Computed values

Compound	Symmetry	Functional	Bulk elastic modulus [GPa]
K₄Ta₂Se₉	P1̄	r2SCAN	13
CoNiGeAs	Pmn2₁	r2SCAN+rVV10	153
HgZn₁₃Ga₂Al₂S₁₆Cl₈	P4̄	r2SCAN+rVV10	35
In₂Ti₂Nb₂N₃	P3̄m1	r2SCAN	179